Calculated properties

| Compound | Space group | Method | Remark | B_0 [GPa] | lab value |
|---|---|---|---|---|---|
| BeAg2SiSe4 | I-4 | PET-OMat-S (machine-learned potential) | - | 56 | - |
| FePt2In | P4/mmm | PET-OMat-S (machine-learned potential) | not the ground state | 164 | - |
| InZn3GaSe6 | R3m | rVV10 | - | 49 | - |
| BeO | P6_3/m | PET-OMAD-S (machine-learned potential) | - | 169 | BeO (P63mc): bulk modulus 240 GPa |
| ordered Ga0.2Al0.8N | Immm | PET-OMat-S (machine-learned potential) | - | 258 | - |
| TaIr | Pnma | GGA-PBEsol | - | 263 | - |
| LaPd2Sb | R-3m | GGA-PBEsol | - | 89 | - |
| Ga5AlN6 | Cmmm | PET-OMat-S (machine-learned potential) | - | 213 | - |
| Hg5S2Se2Te | R3m | PET-MAD-S 1.6 (machine-learned potential) | - | 46 | - |
| CaCu2Si2N | I4/mmm | MACE-MPA-0 (machine-learned potential) | - | 104 | - |
| Pb3SnSe2S2 | C2/m | DFT-LDA | - | 62 | - |
| LaLu3S4TeSe | P1 | GGA-PBEsol | - | 48 | - |
| CaPt3Al2 | P6/mmm | HSE | - | 145 | - |
| Cs2ScBiTe4 | P2/m | GGA-PBEsol | - | 30 | - |
| HfTi5C3 | P31m | GGA-PBEsol | - | 138 | - |
| Ti2ZrRh | P4/mmm | GGA-PBEsol | - | 138 | - |
| Mg3TiRh4 | P4/mmm | MACE-MPA-0 (machine-learned potential) | - | 134 | - |
| Sr2BaAl | P4mm | vdW-DF | - | 19 | - |
| InGaAsBi | P-4m2 | HSE | - | 49 | - |
| SrHfV2O8 | P-3m1 | GGA-PBEsol | - | 76 | - |
| Zr3Hf2AlC2 | P3m1 | SevenNet-0 (machine-learned potential) | - | 119 | - |
| TiZrSnC | P6_3mc | MACE-MPA-0 (machine-learned potential) | - | 140 | - |
| LaSiAl3 | I4mm | PET-MAD-S 1.6 (machine-learned potential) | - | 85 | - |
| SnGe4 | Imma | GGA-PBEsol | - | 60 | - |